DFT results

crystal	theory	result
Σ5(310) grain boundary in Cu with C at interstitial site 1 and a vacancy at the loose site	PET-MAD (a learned potential)	segregation energy per defect -0.892 eV; grain-boundary energy γ_GB 0.471 J m⁻²; excess free volume 0.427 Å
a (10-11) grain boundary in Ru with S for its roomy atom and S for its tight atom	PET-MAD (a learned potential)	segregation energy per defect -0.912 eV; grain-boundary energy γ_GB -1.82 J m⁻²; excess free volume 4.04 Å
Mo Σ19(116) GB with one S atom in interstitial position 1 and another replacing Mo at the open site	PET-MAD (a learned potential)	segregation energy per defect -1.93 eV; grain-boundary energy γ_GB -0.151 J m⁻²; excess free volume 1.14 Å
Σ3(111) GB in Cu with O segregated to the large-volume substitutional site and the small-volume site left vacant in a 6-fold supercell	PET-MAD (a learned potential)	segregation energy per defect -0.0344 eV; grain-boundary energy γ_GB 0.57 J m⁻²; excess free volume 0.605 Å
(10-14) grain boundary in ruthenium where C atoms occupy voids 1 and 3 and O occupies void 2	PET-MAD (a learned potential, grain ang: 16, relaxed ang: 12)	segregation energy per defect -1.05 eV; grain-boundary energy γ_GB -0.294 J m⁻²; excess free volume 0.759 Å
Mo Σ5(310) GB with O_i (site 1) + S_Mo (tight site)	PET-MAD (a learned potential)	segregation energy per defect -2.21 eV; excess free volume 1.20 Å
Mo Σ5(310) GB + C_i (site 1) + C_Mo (tight site)	LDA (VASP, on a learned potential's structure)	segregation energy per defect -1.79 eV; grain-boundary energy γ_GB -1.97 J m⁻²
Σ17(410) grain boundary in Cu with substitutional S at both the loose site and the tight site	DFT (r2SCAN)	segregation energy per defect -1.12 eV; excess free volume 1.57 Å; specific grain boundary resistance 0.8998 fΩ m²
a (31-40) grain boundary in Ru with O in hole 1	r2SCAN (VASP, on a learned potential's structure, coarse mesh)	segregation energy per defect -1.88 eV; grain-boundary energy γ_GB 1.21 J m⁻²
(20-21) grain boundary in Ru with a vacancy at the loose site in a 2-fold supercell	PET-MAD (a learned potential)	segregation energy per defect -0.149 eV; grain-boundary energy γ_GB 1.53 J m⁻²; excess free volume 0.371 Å
(10-14) GB in Ru (configuration 2) with interstitial C at site 2 and the Ru atom at the expanded site removed	DFT (r2SCAN)	segregation energy per defect -1.25 eV; grain-boundary energy γ_GB 2.09 J m⁻²; excess free volume 0.811 Å; specific grain boundary resistance 0.691 fΩ m²
a (10-15) grain boundary in Ru with S in hole 1 and S for its roomy atom and C for its tight atom	PET-MAD (a learned potential)	segregation energy per defect -1.11 eV; grain-boundary energy γ_GB 0.0762 J m⁻²; excess free volume 1.04 Å